Computed values

silicon (Si), Zn_{Si}–Zn_{Si} center, total spin moment of 1 μB in the -1 charge state and 0 μB in the -2 charge state
functional: r2SCAN
remark: depends on the cell's size
mass-weighted displacement ΔQ between the charge states (-1/-2): 0.56 amu^½ Å
largest displacement of an atom between the charge states (-1/-2): 0.04 Å

β-gallium oxide, C_{O}–V_{O} center, 4-fold Ga-coordinated O site (mean distance 2.01 Å) and 3-fold Ga-coordinated O site (mean distance 1.87 Å), total magnetic moment 0 μB for q = +2 and 1 μB for q = +1, metastable configuration for q = +1
functional: DD-r2SCAN
remark: one charge is never the lowest (negative U); such values missed their lab check
vertical photoionization energy (electron release from charge +1): 3.74 eV

titanium carbide (TiC) (space group #225), Pᵢ, P_C plus the kicked-out C atom, p_P2 = 1 bar, competing compounds not considered
functional: PBEsol on rescaled r2SCAN geometries
remark: not checked against measurements; the lowest interstitial has a host atom off its site, which may take a high barrier to reach; in the undisturbed crystal it would dissolve less, bind to vacancies more strongly and perhaps move faster
log10 of the solubility in P atoms per host atom (100 °C): -40.2
log10 of the solubility in P atoms per host atom (400 °C): -24.1
log10 of the solubility in P atoms per host atom (800 °C): -16.5

amorphous HfO2 with 6.7 OH per nm², band of the bend of OH bonded to two Hf (the 3rd highest in wavenumber of 5 such; one mode per cell) at the reacting site before the step O-H* + MoO2Cl2 → O-MoO2Cl* + HCl, 1.2 nm² cell
functional: r2SCAN+rVV10
remark: not checked against measurements; one small patch, and a learned potential made the glass
infrared intensity (per cell, field normal to the surface): 2.2 km/mol

second transition state (TS2) of H₃O⁺-assisted hydrolytic cleavage of the Si–N bond in the Si3N4 cluster model SiF₃–NHSi(OH)₃ in water, 3 further explicit waters, etchant at 1 mol/L, associative path; at this point: H transfer
functional: B3LYP-D4/C-PCM
Si-N distance (bond to the leaving group): 1.719 Å
magnitude of the imaginary frequency: 183 cm-1

BN (space group F-43m), Co on B's site, charge -1, spin 3/2, about Td symmetry, nucleus: B with 4 N at 1.50 to 1.58 Å, 2.59 Å from the atom with the most spin, mean of 12 alike
functional: DD-PBE0 on HSE06 geometries
isotropic ¹¹B hyperfine coupling a: 0.34 MHz
axial ¹¹B hyperfine coupling b (A∥ = a + 2b): 1.22 MHz
quadrupole coupling eQVzz/h of ¹¹B: -0.62 MHz
net spin on the atom (in its Voronoi cell): 0.008 electrons

amorphous indium gallium zinc oxide with an atomic ratio of In:Ga:Zn = 3:1:2, In atom (with a share of the trapped electrons; neighbours O at 2.12, 2.13, 2.14 and 2.29 Å; nearest metal Ga at 2.64 Å; 1.69 Å from the defect) at an O vacancy (charge 0; the missing O was bonded to 2 In, 1 Ga and 1 Zn; nearest metals In at 1.7 Å, Ga at 1.8 Å, In at 2.7 Å, Zn at 2.7 Å and Ga at 3.6 Å)
functional: r2SCAN ΔSCF
remark: not checked against measurements; a learned potential made the glass
core-level In 3d binding-energy shift (relative to its element's mean in the defect-free film): -0.61 eV

amorphous In-Zn-O with In:Zn = 1:5, O atom (bonded to 2 In and 1 Zn; 3.83 Å from the defect) at interstitial H (charge -1; as H on metal; nearest metals In at 1.8 Å, Zn at 2.7 Å, In at 2.8 Å, Zn at 2.9 Å and Zn at 2.9 Å)
functional: r2SCAN
remark: not checked against measurements; a learned potential made the glass; usually not the lowest form at this charge; includes a lasting rearrangement of the glass; without the cell's charged background, about 0.2 eV higher per unit of positive charge; with the core hole its sign may differ
initial-state O 1s binding-energy shift (relative to its element's mean in the defect-free film): -0.49 eV
initial-state O 1s binding-energy shift (relative to the same atom without the defect): -0.02 eV

amorphous In-Zn-O with In:Zn = 1:2, H atom (of a hydroxyl; nearest O at 0.993 and 2.55 Å; its O has Zn at 1.96 Å (which has 4 O), Zn at 2.00 Å (5 O), In at 2.20 Å (6 O); H at 1.54 Å) at two interstitial H from a split H2 (charge 0; as one H on metal and a hydroxyl; the metals nearest to either H are Zn at 1.6 Å, Zn at 2.4 Å, Zn at 2.4 Å, Zn at 2.5 Å and In at 2.6 Å)
functional: r2SCAN
remark: such values missed their lab check, which had only other elements; a learned potential made the glass
quadrupole coupling C_Q of ²H: 0.211 MHz
field-gradient asymmetry η: 0.06

clean Si(001)-2×1, reaction SnH4(g) → SnH3* + H* (dissociative adsorption) at the two atoms of one dimer (bare Ge and bare Ge), 2.36 nm² cell
functional: transition-state theory on HSE06-D3(BJ)//r2SCAN+rVV10
remark: r2SCAN+rVV10 missed its lab check on barriers
log10 of the rate constant of crossing the barrier in s⁻¹ (from the adsorbed state, 400 °C): 9.1
log10 of the rate constant of crossing the barrier in s⁻¹ (from the adsorbed state, 600 °C): 9.6
log10 of the rate constant of crossing the barrier in s⁻¹ (from the adsorbed state, 800 °C): 10.0
log10 of the rate constant of crossing the barrier in s⁻¹ (from the adsorbed state, 1000 °C): 10.2

amorphous In-Ga-O with In:Ga = 1:2, O atom (bonded to 3 In and 1 Ga; 3.62 Å from the defect) at an O vacancy (charge +2; the missing O was bonded to 2 Ga; nearest metals Ga at 1.9 Å, Ga at 2.7 Å, Ga at 2.8 Å, In at 2.8 Å and Ga at 3.1 Å)
functional: HSE06 on r2SCAN geometries
remark: such values missed their lab check; a learned potential made the glass; the sign means little, as η is near 1
quadrupole coupling C_Q of ¹⁷O: -2.29 MHz

NbB2 (space group P6/mmm), V migration by the vacancy mechanism, on Nb's site, paired with a vacancy of Nb
functional: optB86b-vdW on r2SCAN geometries
remark: not checked against measurements; activation energies built on it missed their lab check
migration barrier (within the (001) plane): 5.50 eV
upper bound on the migration barrier (in all three dimensions): 8.22 eV
top of the highest hop in which the guest moves (above the lowest guest-vacancy pair): 4.23 eV

amorphous In-Ga-O with In:Ga = 1:1, O atom (bonded to 2 In and 2 Ga; 3.53 Å from the defect) at an O vacancy holding one H (charge +1; as H on metal; the missing O was bonded to 2 In and 2 Ga; nearest metals Ga at 2.1 Å, In at 2.2 Å, Ga at 2.4 Å, In at 2.9 Å and In at 3.4 Å)
functional: r2SCAN
remark: such values missed their lab check; a learned potential made the glass; the structure isn't a minimum in HSE06
quadrupole coupling C_Q of ¹⁷O: -3.39 MHz
field-gradient asymmetry η: 0.42

the aqueous cleavage of the Si-N bond of Si(NH2)3-NHSi(OH)3 (a cluster model of silicon nitride) by water (helped by H3PO4), 3 further explicit waters, etchant at 1 mol/L, an alternative to the lowest path found, associative path
functional: PBE0-D3(BJ)/SMD//B3LYP-D4
remark: this method missed its lab check; ωB97M-V's Si-N barriers are far below those from measured etch rates
Gibbs energy barrier at 25 °C (largest rise from the reactants or any minimum reached first): 83.9 kJ/mol

Ir monomer at a close-packed step on W(110)
functional: transition-state theory on r2SCAN+rVV10
remark: this method missed its lab check on barriers; the slab's magnetism may be an artefact
rate per path of descending the step by a hop (25 °C): 2.2e-10 s⁻¹
rate per path of descending the step by a hop (100 °C): 5e-06 s⁻¹

2L GaTe with GaSe-type layers in antiparallel orientation and AbbA BaaB registry, sites labeled bottom to top, uppercase for anions and lowercase for cations
functional: LDA
remark: not checked against measurements
valence band maximum relative to the vacuum above: -5.039 eV
conduction band minimum relative to the vacuum above: -4.278 eV

Pt on Si's site with added H near the interface of SiO2 on Si0.75Ge0.25(001) strained to Si, 3.4 Å from interface 1 on the Si₀.₇₅Ge₀.₂₅ side
functional: HISS
remark: one site in one model; not checked against measurements
transition level above valence band of Si0.75Ge0.25 (+1/0): 0.13 eV
transition level above valence band of Si0.75Ge0.25 (0/-1): 0.41 eV

α-cristobalite SiO₂(101) slab with single (Q3) silanols at a coverage of 4.9 nm⁻², W atom (in Cl2H2O2W; bonded to 2 O and 2 Cl, and to 2 O of the surface) of the adsorbed product of the step O-WCl3(OH)* + H2O → O-WCl2(OH)2* + HCl (earlier: WCl5 binds at O-H and loses Cl as HCl, then H2O replaces the grafted group's Cl with OH, releasing HCl), adsorption density 0.61 nm⁻²
functional: PBEsol ΔSCF on r2SCAN+rVV10 geometries
remark: not checked against measurements; the product may have lower forms; about the mean of a spin-split line; less sure for a transition metal in a compound
core-level W 4f7/2 binding-energy shift (relative to W bonded to 6 F in gaseous WF6): -4.60 eV

gallium nitride (GaN), B_{Ga}–O_{N} center, charge +1, Cs symmetry, local vibrational mode: the 9th highest of 10, in a phonon gap
functional: r2SCAN
share of the mode's kinetic energy (on an N 1.54 Å from the defect's B): 0.29
share of the mode's kinetic energy (on the defect's B): 0.21
share of the mode's kinetic energy (on an N 1.53 Å from the defect's B, the higher in share of 2 such): 0.16
share of the mode's kinetic energy (on an N 1.53 Å from the defect's B, the lower in share of 2 such): 0.16
angle of the motion from the c axis (for the defect's B): 55 degrees

monoclinic ZrO2 (space group P21/c), Hf on Zr's site next to Si on Zr's site, charge -1, spin 1/2, about C1 symmetry, nucleus: O with 1 Si at 1.67 Å and 2 Zr at 2.12 to 2.20 Å, 1.67 Å from the atom with the most spin
functional: HSE06
net p spin on the atom (in its PAW sphere): 0.042 electrons

nickel monosilicide (NiSi) (space group #62), Cᵢ diffusion, transport along [010], the axis of lowest mobility
functional: RPBE + harmonic transition-state theory on rescaled r2SCAN geometries and vibrations
remark: not checked against measurements; one hop wasn't confirmed by a DFT saddle, so a barrier may be higher; reaching this path from the most stable site may cost more
log10 of the diffusivity in m²/s (100 °C): -19.0
log10 of the diffusivity in m²/s (400 °C): -13.3
log10 of the diffusivity in m²/s (800 °C): -10.6
activation energy of diffusion (Arrhenius slope at 400 °C): 0.96 eV
log10 of the diffusion prefactor D0 in m²/s (400 °C): -6.1

H interstitial in the interfacial region of Al₂O₃ on As-terminated (001) GaAs, 7.3 Å into the GaAs from interface 2, the lower As-terminated (001) face of GaAs against Al2O3, bonded to 1 As + 1 Ga at charge +1, bonded to 1 Ga at charge -1, Fermi level at the VBM of GaAs, against H2 molecules
functional: r2SCAN
remark: one site in one model; not checked against measurements
formation energy (charge +1): 0.94 eV
formation energy (charge 0): 1.73 eV

CH₂CHCH₂* → CH₂CHCH* + H* on Al/Rh-terminated RhAl(110) with 4.0 preadsorbed Al(CH₃) per nm², lateral cell area: 1.01 nm²
functional: rev-vdW-DF2
remark: this method missed its lab check on clean surfaces' barriers
activation barrier from the adsorbed reactant: 1.13 eV
reverse activation barrier from the separately adsorbed products: 0.56 eV
energy of the transition state less that on the clean surface, both relative to the gas: 0.27 eV

rhodium (Rh) (space group #225), (111) cleavage through a layer of interstitial C, carbon sheet concentration 4.0/nm², equivalent to 1 in every 4 primitive planar cells, neutral supercell, split at an interlayer distance of 2.19 Å
functional: r2SCAN
remark: not checked against measurements; r2SCAN probably overstates the clean faces' magnetism
change in the relaxed work of separation per C atom (its segregation energy from the crystal to the new surface, negative if it embrittles): -0.74 eV
relative change in the relaxed work of separation (from the pure crystal's): -10.5 %
relaxed work of separation (both faces together): 4.07 J/m²